| formula | case | method | remark | VBM depth below vacuum [eV] |
|---|---|---|---|---|
| GeS | two-dimensional (2D) nanosheet | HSE06@PBE | - | 4.8 |
| MoSeTe | sheet | r²SCAN | doubtful | 5.7 |
| TiSeTe | two-dimensional (2D) nanosheet | r²SCAN | - | 5.5 |
| NiPS3 | two-dimensional (2D) nanosheet | GGA-PBE | not the ground state | 5.3 |
| ordered W0.5Mo0.5O3 | two-dimensional (2D) nanosheet, +3% equibiaxial in-plane strain | HSE06@PBE | doubtful | 10.1 |
| SnSSe | two-dimensional (2D) nanosheet | r²SCAN+rVV10 | doubtful | 6.4 |
| MoSe2 | two-dimensional (2D) nanosheet, with the lattice vectors of MoS2 | GGA-PBEsol | - | 5.2 |
| MoS2 | two-dimensional (2D) nanosheet, -1.6% equibiaxial in-plane strain | revPBE | - | 5.7 |